formula  space group  functional  electronic DOS in a window of about ±0.4 eV centered on the Fermi energy [states/eV per atom]
Hf3WTi2N6  C2/m  LDA  0.424